We ran PBEsol on trigonal LaNi3GaB (P-31m, trigonal) and found that its mean density of states in a window of roughly ±0.4 eV centred on EF is 0.647 states/eV per atom.

We ran LDA on orthorhombic MgLa2Zn3In4 (C222, orthorhombic) and found that its mean density of states in a window of roughly ±0.4 eV centred on EF is 0.344 states/eV per atom.

When Sc10Ga3Sb3 (P-62m) is calculated with HISS, the mean density of states in a window of roughly ±0.4 eV centred on EF is 0.452 states/eV per atom.

When cubic MgAgCuIn (F-43m, cubic) is calculated with sX-LDA, the mean density of states in a window of roughly ±0.4 eV centred on EF is 0.208 states/eV per atom.

We ran HISS on Ni3Cu2Ga (C2/m) and found that its mean density of states in a window of roughly ±0.4 eV centred on EF is 0.244 states/eV per atom.

When neutral antisite In on the Pd sublattice (site 1 of 4) in tetragonal Pd9CuIn2 (P4/mmm, tetragonal) (24-atom cell) is calculated with r²SCAN+D3(BJ)-ATM, the mean density of states in a window of roughly ±0.4 eV centred on EF is 0.678 states/eV per atom.

When Y3Mn2Ni7 (C2/m) is calculated with PBEsol, the mean density of states in a window of roughly ±0.4 eV centred on EF is 0.887 states/eV per atom, the spin polarization near EF is -16.44 % and the largest local magnetic moment (spin contribution) is 2.993 μB.

When orthorhombic Sc3S4 (Cmmm, orthorhombic) is calculated with HSE12s, the mean density of states in a window of roughly ±0.4 eV centred on EF is 0.224 states/eV per atom.